Q: What does DFT (r2SCAN) give for Cd1 Ge1 Mg1 O6 Sn1 in R3 ((0001) plane strained biaxially by -3%)?
A: The electron effective mass is 0.27 mₑ.

Task: estimate the rev-vdW-DF2 result for P4 S5 in P2₁/m (uniaxially strained by -0.75% along [001]) (remark: doubtful).
Answer: electron effective mass 0.81 mₑ